Computed values

4H-SiC, As_Si-H_i, 4H host, nearly Cs-symmetric S = 1/2 center at the silicon k site, net charge +1; HSE06 (remark: this charge is never the stable one); net spin on all the As atoms 0.38 electrons; net spin on all the C atoms 0.35 electrons; net spin on all the H atoms 0.12 electrons; net spin on all the Si atoms 0.15 electrons